Calculated properties

According to r2SCAN meta-GGA, Lu$_{4}$AsTe$_{3}$ in No. 65 (at 1 GPa) has a longest distance from Te to its first shell of neighbours of 3.201 Å and a change in volume of -1.273 %.
According to r2SCAN meta-GGA, Pb4Cu4TeSSe4 in P-1 (+1.2% biaxial strain in the (100) plane) has a longest distance from Te to its first shell of neighbours of 2.692 Å and a strain normal to the (100) plane of -1.643 %.